We ran rev-vdW-DF2 on cyclic surface species [CH(SiI2)CHCHCHCH] on the Si termination of Mo5Si3(110) (remark: some starts fell apart, so it may be short-lived) and found that its smallest bond length between Si of the adsorbate and Mo of the surface is 2.49 Å, its shortest Si-Si bond length at the adsorbate/surface interface is 2.85 Å, its smallest bond length between I of the adsorbate and Mo of the surface is 2.92 Å, its smallest bond length between C of the adsorbate and Si of the surface is 1.93 Å, its longest I–Si bond in the adsorbed species is 2.65 Å and its r(Si–C) within the adsorbate is 1.95 Å.